First-principles data

Ce$_{3}$Zr$_{5}$O$_{16}$ (C222)
functional: hybrid DFT (HSE06)
calculated minimum direct band gap: 3.55 eV

BaGa$_{2}$As$_{2}$ (P2$_{1}$/c)
functional: a search for surface states (r2SCAN+rVV10)
remark: may differ on a face or cut of like energy
surface band gap (semilocal DFT): 1.16 eV

LiBiBr$_{4}$ (C2/m)
functional: r2SCAN+rVV10
formation energy per atom: -1.1 eV atom⁻¹

CuTaO$_{3}$ (R$\bar{3}$c)
functional: DFT (r2SCAN)
mean atomic volume: 11 Å^3/atom

orthorhombic NaTaO3 (Pnma)
functional: hybrid DFT (HSE06)
calculated minimum direct band gap: 4.21 eV
observed: band gap = 4.0 eV (orthorhombic perovskite)

Ga$_{4}$SnO$_{8}$ (C2/m), native oxygen interstitial (O$_{i}$)
functional: the study of a defect (r2SCAN, against HSE06's band edges)
formation energy of the defect with the Fermi level at mid-gap, under growth conditions that favour it: 3.16 eV
interstitial formation energy at mid-gap (elemental reference): 2.06 eV

Sc$_{4}$Ir$_{3}$Zn (I4/mmm)
functional: DFT (r2SCAN)
formation energy per atom: -1.0 eV atom⁻¹

Zr$_{5}$Pb$_{3}$Ge (P6$_{3}$/mcm)
functional: DFT (r2SCAN)
mass per unit volume: 9.56 g/cm³
signed distance to the hull of all other phases (positive above): -55 meV/atom
cohesive energy (E$_{coh}$): 5.11 eV atom⁻¹
density of states at the Fermi level: 0.56 per eV per atom

(10$\bar{1}$)-oriented CaLa$_{2}$Te$_{4}$ surface (P2/m)
functional: r2SCAN+rVV10
specific surface energy: 0.5 J/m²

AuMn7N2 (P4/mmm)
functional: DFT (r2SCAN)
compression modulus: 138 GPa

(010)-oriented Cu$_{2}$SnTe$_{3}$ surface (Imm2)
functional: DFT (r2SCAN)
WF: 4.5 eV

Ti2Mn3Si (P63/mmc)
functional: DFT (r2SCAN)
mean atomic volume: 14 Å^3/atom

CrSe7F48 (R-3), (01-12) surface, no spin
functional: r2SCAN+rVV10
specific surface energy: 0.1 J/m²

Y$_{4}$MgAg$_{3}$ (Pmmm)
functional: DFT (r2SCAN)
mean atomic volume: 25 Å^3/atom

(103)-oriented Ta$_{2}$Cu surface (I4/mmm)
functional: DFT (r2SCAN)
specific surface energy: 2.4 J/m²

SrIn$_{2}$P$_{2}$ (P6$_{3}$/mmc)
functional: DFT (r2SCAN)
formation energy per atom: -0.8 eV atom⁻¹

ordered CuGaTe$_{0.5}$S$_{1.5}$ (C2)
functional: DFT (r2SCAN)
mean atomic volume: 21 Å^3/atom

monoclinic ferric orthophosphate
functional: r2SCAN+U
calculated bandgap energy: 3.0 eV

CaMgPb (Pnma)
functional: DFT (r2SCAN)
modulus of elasticity in shear: 31 GPa
Young's modulus: 75 GPa

ordered Mg$_{0.25}$Cd$_{0.75}$Se (P$\bar{4}$3m)
functional: DD-RSH-CAM with spin-orbit coupling
calculated difference between the lowest direct and fundamental band gaps (E$_{dir}$ − E$_{g}$) in DD-RSH-CAM: 0.00 eV

BaHoAgS$_{3}$ (C2/m)
functional: hybrid DFT (HSE06)
mass per unit volume: 5.70 g/cm³
signed distance to the hull of all other phases (positive above): 9 meV/atom

Ti$_{6}$SiC$_{4}$ (P6$_{3}$/mmc)
functional: DFT (r2SCAN)
formation energy per atom: -0.9 eV atom⁻¹

(10$\bar{1}$0)-oriented NaCaBr$_{3}$ surface (R$\bar{3}$), atoms: as cut
functional: band alignment in G0W0 (on r2SCAN's bands)
E$_{vac}$ − E$_{VBM}$ at the G0W0 level: 7.75 eV
EA (G0W0): 0.31 eV

Nb3Ir (Pm-3n)
functional: r2SCAN+rVV10
mass per unit volume: 11.55 g/cm³
signed distance to the hull of all other phases (positive above): -112 meV/atom
cohesive energy (E$_{coh}$): 7.46 eV atom⁻¹
density of states at the Fermi level: 0.55 per eV per atom
observed: density = 11.52 g/cm³